Compound & Space group & System & Theory & Remark & Total magnetization of the cell [μB] & Maximum local spin moment [μB] \\
\hline
zinc-blende magnesium selenide & F-43m, #216 & Fe_Mg, 1 of 27 replaced & PBE & - & 4 & 3.481 \\
MgZnSiGeO6 & R3 & neutral Ge vacancy, 40-atom cell & r2SCAN & - & 4 & 0.518 \\
WMoS3Se & Cm & Sb substituting for S (site 5 of 6), 8.33% Sb & PBE+D3(BJ) & doubtful: the moment doesn't fit the electron count, so bands are partly filled on this k-mesh & 0.696 & 0.109 \\
Cd3S2Te & P3m1, #156 & As_Te, -3% biaxial strain in the (0001) plane (indexed on the ordered cell), 1 in 4 & LDA & doubtful: the moment doesn't fit the electron count, so bands are partly filled on this k-mesh & 0.657 & 0.125 \\
molybdenum(IV) selenide & - & vanadium at the molybdenum position in a sheet, x_V = 25% & PBEsol+U & - & 1 & 0.843 \\
titanium orthosilicate & F-43m, #216 & Sb_Si, 1 of 4 replaced & PBEsol & - & 1 & 0.208 \\
GaAl2As3 & P3m1, #156 & neutral v_As (next to 3 Al and 1 Ga), 54-atom supercell under +1% (0001) biaxial strain ({111} of the parent cubic lattice) & WC & doubtful & 0.483 & 0.027 \\
ordered Cd0.75Hg0.25Te & R3m, #160 & As_Te (site 1 of 4), 1 of 16 replaced & PBE+D3(BJ) & doubtful & 0.001 & 0.000 \\
TiO2(B) & C2/m & N substituting for O (site 3 of 4), 6.25% N & BLYP & - & 1 & 0.762 \\
ordered In0.2Ga0.4Al0.4As & Imm2, #44 & neutral v_Al (site 2 of 2), 30-atom host supercell & revTPSS & - & 0.981 & 0.118 \\
diantimony trisulfide & - & Sn_Sb (3-fold site) in a sheet, 1 of 12 replaced & AM05 & doubtful & 0.500 & 0.130 \\
boron nitride & - & Sn_B in a sheet, in-plane εxx = εyy = +1.6%, 1/16 substitution & PBEsol & - & 1 & 0.278 \\
manganese thiochromite & I41/amd, #141 & Bi_Mn, 1 of 4 replaced & PBE & doubtful: the moment doesn't fit the electron count, so bands are partly filled on this k-mesh & 9.667 & 4.190 \\
SiSSe & P1 & P substituting for Se (site 1 of 4), 25% P & PBEsol & - & 1 & 0.292 \\
willemite-II Si3N4 & I-43d & neutral Si vacancy, 28-atom cell & PBEsol+D3(BJ) & - & 4 & 0.236 \\
SnGeTiSiO8 & Imm2, #44 & P_O (next to 1 Ge, 1 Si and 1 Ti), 1 of 24 replaced & r2SCAN & - & 1 & 0.388 \\